substitutional Mo on the Al site near the interface of amorphous Al2O3 on monolayer MoS2 (4-coordinated site (all O) in amorphous Al2O3, 2.3 Å away from interface 1) was studied in HSE06+D3(BJ) (remark: one site in one model; includes a wider rearrangement of the stack; not converged with the cell's size; this method missed its lab check; includes rebonding), where its vertical level above valence band of monolayer MoS2 (charge +3 to +2) equals 1.87 eV, its relaxation energy after the vertical transition (charge +3 to +2) equals 1.35 eV and its mass-weighted displacement ΔQ between the charge states (+3/+2) equals 3.9 amu^½ Å.